Computed values

PBEsol+SOC run on U2NiZnSn2 (P-6m2), +1% biaxial strain in the (0001) plane finished: calculated band gap = 0.00 eV
r2SCAN meta-GGA run on In3Ga3P2As4 (P3m1), +2.4% biaxial strain in the (11-20) plane, other dimensions held (remark: doubtful: the gap is so narrow that the bands may be crossed or inverted) finished: calculated band gap = 0.05 eV
HSE03 run on Ag1 La2 Tb1 (I4/mmm, No. 139) finished: calculated band gap = 0.00 eV
HSE06+D3 run on Br1 Fe1 N3 O3 (P63mc, No. 186), at a pressure of 1 GPa finished: calculated band gap = 2.44 eV
DFT (PBEsol) run on Ca2Li4Zn3Ga (P-4m2) finished: calculated band gap = 0.00 eV
optPBE-vdW run on S4 Se2 Ti2 W1 (P-6m2, No. 187) finished: calculated band gap = 0.00 eV
HSE06 hybrid DFT run on Pd1 Se3 Si1 (C2/m, No. 12), uniaxial strain ε = +2% along [100] finished: calculated band gap = 1.90 eV
DFT-LDA run on AlN (Fm-3m) finished: calculated band gap = 4.47 eV; vs experiment: AlN (P63mc): band gap = 6.0 eV (direct)